Computed values

formula & symmetry & system & method & remark & result \\
\hline
quartz (silicon dioxide) & P3_221, no. 154 & complex formed by a tin dopant on a silicon site and a carbon dopant on a silicon site, charge 0, C1 symmetry, local vibrational mode: the 3rd highest of 5, in a phonon gap & HSE06 at r2SCAN's lattice & its lab check passed, but had no case like this; the structure may be metastable in r2SCAN & wave number within the harmonic approximation 1032 cm^-1 \\
diamond cubic Si & Fd-3m & B on Si's site next to interstitial H, charge 0, C3v symmetry, local vibrational mode: the 2nd highest of 3, 2-fold degenerate & RPBE at r2SCAN's lattice & - & ω_harm (64-site cell, 1 k-point) 664 cm^-1 \\